DFT results

Calculations on the (110) facet of InCuPtHf (space group F-43m) (6.8 Å thick film) with PBEsol yield a work function of 4.38 eV. Calculations on the (001) facet of YGe (space group I41/amd) (10.6 Å thick film) with HSE06 yield a work function of 2.53 eV. Calculations on the (110) surface of TiVRuSn (space group F-43m) (4.4 Å film) with vdW-DF-cx yield a work function of 3.91 eV. With PBEsol, we obtain for the (11-20) facet of MoTa2 (space group P-3m1) (9.1 Å thick film) a work function of 4.72 eV. Calculations on the (110) facet of Mo2Nb (space group I4/mmm) (13.4 Å thick film) with r2SCAN yield a work function of 4.46 eV. With HSE06, we obtain for the (001) surface of In4Bi (space group C2/m) (5.5 Å film) (remark: doubtful) a work function of 3.84 eV. Calculations on the (010) facet of Sn2Pd4Ca3 (space group C2/m) (6.8 Å thick film) with HISS yield a work function of 3.52 eV. With r2SCAN, we obtain for the (11-20) facet of Mo2VTiN4 (space group P-6m2) (4.2 Å thick film) a work function of 3.78 eV.